Calculated properties

With HISS, we obtain for N vacancy close to the GaN(0001)/Al₂O₃ interface (0.9 Å into the GaN from interface 2, the N face, (000-1), of GaN against Al2O3, at a site bonded to 1 Al + 3 Ga, Fermi level at the VBM of GaN, against N2 molecules) (remark: one site in one model; not checked against measurements) an E_f (q = +2) of -1.11 eV, an E_f (q = +1) of 0.04 eV, an E_f (q = 0) of 3.93 eV and an E_f (q = -1) of 8.30 eV.

With r2SCAN+rVV10//rev-vdW-DF2, we obtain for NH₂NH on the (111) surface of iridium precovered with 11.6 fluorine atoms per nm² (slab cell with a surface area of 1.03 nm²) (remark: the same calculation in rev-vdW-DF2 missed its lab check on clean surfaces) a ΔE_form (ref. NH₃(g) and H₂(g)) of -1.41 eV and a shift in adsorption energy vs. the clean surface (positive if weaker) of -1.68 eV.